First-principles data

DFT (PBEsol) predicts that Mn$_2$Pd$_2$Sr$_2$Si$_3$Ge (C2, no. 5) has a mixing energy relative to SrPdMnGe$_2$ and SrPdMnSi$_2$ in the I$\bar{4}$m2 structure of 0.313 meV per atom, a Poisson's ratio (Voigt–Reuss–Hill average) of 0.252, a longitudinal sound speed in the polycrystalline material of 4.960 km s⁻¹, a v$_t$ (polycrystal) of 2.857 km s⁻¹ and a θ$_D$ from elastic constants of 360.4 K.